Within rVV10, Nb6CuPb in Pm-3 is found to have an average DOS within approximately ±0.4 eV of the Fermi level of 1.321 states/eV per atom and an enthalpy of mixing ΔH_mix from the Pm-3n end members Nb3Cu and Nb3Pb of 64.49 meV per atom. Within DFT (PBEsol), Bi substituting for Te in AgTeF6 in P-31c (1 in 4) is found to have an average DOS within approximately ±0.4 eV of the Fermi level of 0.186 states/eV per atom. Within SG4, LaRu2SiAs(1 0 0) surface in I4mm (6.3 Å film) (remark: doubtful: it includes the strain energy of another functional's geometry) is found to have a surface energy γ of 2.10 J/m2. CrAl in Fd-3m was studied in mBJ, where its largest local spin magnetic moment μ_spin equals 1.746 μB. A substitutional Cu impurity at the Rh site (next to 6 Lu and 3 Sn) in LuRhSn in P31m (1 in 9) was studied in r2SCAN+SOC (remark: doubtful: it includes the strain energy of another functional's geometry), where its substitution energy equals 0.93 eV. A substitutional Nb impurity at the Mo site in Bi2MoO6 in P4_2/mnm (1 in 4) was studied in DFT (r2SCAN), where its substitution energy equals -1.68 eV. Within hybrid DFT (HSE06), neutral antisite Pd on the In sublattice in RhPd2In4 in I4/mmm (28-atom cell) is found to have an average DOS within approximately ±0.4 eV of the Fermi level of 0.358 states/eV per atom. Sn2TiTe6 in P-31m was studied in rev-vdW-DF2 (remark: doubtful), where its unit cell dimension c equals 5.838 Å. The (100) surface of NbCo5 in Cmmm (5.3 Å film) was studied in DFT (r2SCAN), where its ⟨dNN⟩ equals 2.471 Å, its slab thickness between the outermost nuclei equals 3.804 Å and its separation of the closest pair of atoms equals 2.370 Å. Ga5AlSb6 in Pmm2 was studied in DFT (PBEsol), where its calculated width of the largest electronic gap close to EF equals 0.208 eV and its calculated HOMO-LUMO gap equals 0.208 eV. Y10In3Te3 in P-62m was studied in DFT (r2SCAN), where its a-axis lattice constant equals 8.993 Å and its unit cell dimension c equals 6.459 Å. Within DFT (PBEsol), SbGaO3 in Cm is found to have a calculated Eg of 2.34 eV. Within hybrid DFT (HSE06), AlN in F-43m is found to have an a-axis lattice constant of 4.365 Å, a crystal density of 3.273 g/cm^3, a ⟨dNN⟩ of 1.890 Å and an average bond length from Al to its 4 closest atoms of 1.890 Å. When it is measured, a = 4.38 Å (zincblende). When AlN (P63mc) is measured, the density is 3.255 g/cm³. Ir8SiO15 in P1 (middle pair) was studied in DFT (r2SCAN) (remark: doubtful: it includes the strain energy of another functional's geometry), where its pairwise interaction energy ΔE_int (positive = repulsive) equals -0.515 eV. A substitutional Cs impurity at the Ba site (22-fold site) in Ba3In2O6 in I4/mmm (1 in 9) was studied in DFT (r2SCAN), where its a-axis lattice constant equals 4.187 Å, its unit cell dimension c equals 22.07 Å, its average distance from the impurity site to its closest neighbour equals 2.720 Å and its relative change in volume per atom equals 1.212 %. Within r2SCAN+rVV10, a substitutional Co impurity at the Ni site in MgScNi4 in F-43m (1 in 16) is found to have an average DOS within approximately ±0.4 eV of the Fermi level of 0.747 states/eV per atom, a DOS spin polarization near EF of -21.39 %, a net spin magnetisation per cell of 3.562 μB and a largest local spin magnetic moment μ_spin of 1.720 μB. CuAg3Sb4 in Cm was studied in DFT (PBEsol), where its formation energy from the elements equals 0.10 eV atom⁻¹. Zr7TiSi4 in Amm2 was studied in DFT (r2SCAN), where its average bond length from Ti to its 15 closest atoms equals 3.173 Å. A slab cut parallel to the (100) plane of SrAuP (about 8 Å thick (on the ordered crystal's own axes), with Ag for the outermost Au) was studied in DFT (PBEsol), where its WF equals 3.14 eV. Neutral antisite Si on the Ni sublattice in V2CoNiSi2 in R-3m (24-atom cell, from the pure elements) was studied in MACE-MPA-0 (machine-learned potential) (remark: doubtful: it relaxed to a cell whose proportions differ from the given one's by over 8%), where its defect formation enthalpy ΔHf equals -0.48 eV. A two-dimensional (2D) nanosheet of TiCl2 in Fmm2 (1 layer) was studied in r2SCAN+D3(BJ), where its calculated min. direct gap equals 1.310 eV. Within PBEsol+D3(BJ), a substitutional Zn impurity at the Mo site in AlB2-type MoB2 (1 in 8) is found to have an average DOS within approximately ±0.4 eV of the Fermi level of 0.411 states/eV per atom. Within vdW-DF2, IrRhNi2Al4(11-20) surface in R-3m (4.2 Å film) (remark: doubtful: it includes the strain energy of another functional's geometry) is found to have a surface energy γ of 1.14 J/m2. A neutral Y vacancy (site 2 of 2) in Y3Sc4N7 in R-3m (42-atom cell) was studied in hybrid DFT (HSE06) (remark: doubtful: the moment doesn't fit the electron count, so bands are partly filled on this k-mesh), where its calculated width of the largest electronic gap close to EF equals 1.016 eV, its calculated HOMO-LUMO gap equals 0.000 eV, its net spin magnetisation per cell equals 2.5 μB and its largest local spin magnetic moment μ_spin equals 0.344 μB. VMnFeAl in F-43m was studied in DFT (r2SCAN) (remark: doubtful), where its a-axis lattice constant equals 5.732 Å, its crystal density equals 6.656 g/cm^3, its ⟨dNN⟩ equals 2.482 Å and its separation of the closest pair of atoms equals 2.482 Å. Within DFT (r2SCAN), Ti2Ni(1 0 1) surface in I4/mmm (14.2 Å film) is found to have a surface energy γ of 2.43 J/m2. Pd4AgAu3Zn2 in Amm2 was studied in PET-OMAD-S (machine-learned potential), where its formation energy from the elements equals -0.31 eV atom⁻¹. Within DFT (PBEsol), LaPdZnGe2 in I-4m2 (remark: without LO-TO splitting) is found to have an ω_max(Γ) of 239 cm-1. A neutral Ta-on-V antisite (site 1 of 2) in TiTaV2O6 in R3 (40-atom cell, from the pure elements) was studied in DFT (PBEsol), where its defect formation enthalpy ΔHf equals 0.81 eV. Ca2BiF(0 0 1) surface in P2_1/c (3.4 Å film) was studied in DFT (PBEsol), where its calculated min. direct gap equals 1.072 eV. A slab cut parallel to the (101) plane of V5W4Ru (about 9 Å thick ({510} on the underlying cubic axes), with Ta for the outermost V) was studied in DFT (PBEsol), where its ⟨dNN⟩ equals 2.558 Å, its distance between the outermost atomic planes equals 8.319 Å and its dNN between a substituted site and the rest of the film equals 2.526 Å. Ga3BP4 in Amm2 was studied in DFT (r2SCAN), where its bulk elastic modulus equals 91 GPa.